[AM05] monoclinic CoGeIrSi in P21: computed electronic band gap = 0.0 eV
[HSE03] Ba2Sn in Pnma, (010) surface, 11.4 Å film: computed electronic band gap = 0.3 eV
[DFT (r2SCAN)] cubic PtZn2 in Fm-3m, Au incorporated on the Pt sublattice (Au(Pt)), 1 in every 8 substituted (remark: doubtful: it includes the strain energy of another functional's geometry): substitution energy E_sub = 0.7 eV
[WC] monoclinic AlGa2O12Tl3Zn3 in Cm (remark: doubtful: it includes the strain energy of another functional's geometry): ΔH_f = -1.6 eV atom⁻¹
[DFT (PBEsol)] TaSiC2 in P3m1, Al substituting for Si (site 3 of 3), 16.7% Al: N(E) within ~0.4 eV of E_F = 0.314 states/eV per atom
[PET-OMAD-S (machine-learned potential)] gray antimony (Sb), (0001) face, 7.4 Å thick film: surface energy per unit area = 0.3 J/m^2
[DFT (PBEsol)] WPtNi in Imm2: a = 2.714 Å, b-axis lattice constant = 3.761 Å, lattice parameter c = 7.988 Å, crystal density = 17.82 g/cm^3, mean NN distance = 2.625 Å, shortest interatomic distance = 2.617 Å
[DFT (PBEsol)] monoclinic Al6AsP2Sb3(010) in Cm, 12.4 Å thick film: EA = 4.4 eV